r2SCAN+rVV10 gives a surface O atom (bonded to 2 Hf, and to Si of the adsorbate; 0.1 Å below the adsorbate-free surface's top heavy atom) beside intact adsorbed SiCl4 on hydroxylated monoclinic HfO$_2$(001) surface (7.6 bridging OH/nm²) (surface concentration Γ = 0.95 nm⁻²) a smallest bonded O–Hf distance of 2.18 Å, a maximum O–Hf bond length of 2.19 Å and an O(surface)-Si(adsorbate) bond distance of 1.64 Å.